Task: estimate the r2SCAN meta-GGA result for a (10-11) slab of Sr₆CaZr(BO₃)₆ (R-3) (O termination above B, from the bulk band edges).
Answer: ionisation energy 6.8 eV

Q: What does r2SCAN meta-GGA give for a (11-4) slab of Cu₁₀Hg₃Zn₂Sn₅S₂₀ (C2) (Hg₃Zn₂Sn₅S₁₀ termination above Cu₁₀S₁₀, from the bulk band edges)?
A: The ionisation energy is 5.2 eV.

Q: What does r2SCAN meta-GGA give for a (11-1) slab of Mg₂PdF₈ (C2/m) (F termination above F, from the bulk band edges)?
A: The ionisation energy is 10.2 eV.

Q: What does r2SCAN meta-GGA give for a (001) slab of monoclinic HfO₂ (P2₁/c) (O termination above O and Hf, from the bulk band edges)?
A: The ionisation energy is 7.7 eV.

Task: estimate the HSE06 hybrid DFT result for the (001) surface of PbZrO3 (Pbam) (ending in Pb2O2 over O, from the bulk band edges).
Answer: ionisation energy 5.5 eV

Q: What does HSE06 hybrid DFT give for a (111) slab of Au₂O₃ (Fdd2) (O termination above Au, from the bulk band edges)?
A: The ionisation energy is 7.9 eV.

Task: estimate the r2SCAN+rVV10 result for the (10-11) surface of SrMg2As2 (P-3m1) (ending in Mg over As, from the bulk band edges).
Answer: ionisation energy 3.9 eV

Q: What does HSE06 hybrid DFT give for the (20-1) surface of CoC2O4·2H2O (C2/c) (ending in 2 H over O and CoC2O4, from the bulk band edges)?
A: The ionisation energy is 5.5 eV.

Task: estimate the HSE06 hybrid DFT result for a (110) slab of double perovskite Ba₂MgTeO₆ (2 O termination above Ba₂MgTeO₂, from the bulk band edges).
Answer: ionisation energy 7.2 eV

Task: estimate the r2SCAN meta-GGA result for a (100) slab of zircon-type LuVO₄ (O termination above LuVO₂, from the bulk band edges).
Answer: ionisation energy 8.1 eV

Task: estimate the r2SCAN meta-GGA result for a (011) slab of RuP₂O₇ (P-1) (half a plane of O termination above P, half a plane of O and 2 O, from the bulk band edges).
Answer: ionisation energy 8.1 eV

Q: What does HSE06 hybrid DFT give for the (110) surface of Ca2SnO4 (Pbam) (ending in Ca over O, from the bulk band edges)?
A: The ionisation energy is 5.4 eV.

Q: What does HSE06 hybrid DFT give for the (0001) surface of ZnMn3O7 (R-3) (ending in Zn over 7 O, from the bulk band edges)?
A: The ionisation energy is 8.5 eV.

Task: estimate the HSE06 hybrid DFT result for a (110) slab of antifluorite Mg₂Ge (half a plane of Mg₂Ge termination above Mg₂Ge, from the bulk band edges).
Answer: ionisation energy 3.9 eV

Q: What does r2SCAN+rVV10 give for a (10-14) slab of MgCdTeSe (R3m) (Cd termination above Te, from the bulk band edges)?
A: The ionisation energy is 5.1 eV.

Q: What does r2SCAN+rVV10 give for a (0001) slab of PbSnTe₂ (R-3m) (half a plane of Sn termination above Te, from the bulk band edges)?
A: The ionisation energy is 4.3 eV.